1. Na2BeF4 (space group #14), electrons in the conduction band: HSE06 with spin–orbit coupling Seebeck coefficient at 900 K and a carrier concentration of 1e+18 cm⁻³ -575 μV/K, Seebeck coefficient at 900 K and a carrier concentration of 1e+19 cm⁻³ -378 μV/K, Seebeck coefficient at 900 K and a carrier concentration of 1e+20 cm⁻³ -190 μV/K
2. CsKNa2Li12Si4O16 (space group I4/m), electrons: r2SCAN with spin–orbit coupling Seebeck coefficient at 900 K and a carrier concentration of 1e+18 cm⁻³ -559 μV/K, Seebeck coefficient at 900 K and a carrier concentration of 1e+19 cm⁻³ -362 μV/K, Seebeck coefficient at 900 K and a carrier concentration of 1e+20 cm⁻³ -176 μV/K